DFT results

Compound  System  Theory  Remark  Change in the ferromagnetic slab's spin moment on coating [μB per molecule]
pristine Ni(111)  ordered monolayer of the carboxylic acid C12H24O3 (R-COOH → RCOO* + ½ H2, R = 11-hydroxyundecyl), 5.5 molecules/nm², 2 per cell  optB88-vdW on rev-vdW-DF2 geometries  not checked against measurements; uncertain by about 0.2 μB  0.1